crystal & space group & case & method & calculated direct gap E$_{g}$,dir [eV] \\
\hline
KAgF$_{2}$ & P6$_{3}$/mmc & +1.5% biaxial strain in the (11-20) plane & DD-PBE0 & 6.349 \\
Ca$_{3}$InAsO$_{3}$ & P6$_{3}$/mmc & - & DD-RSH-CAM & 0.979 \\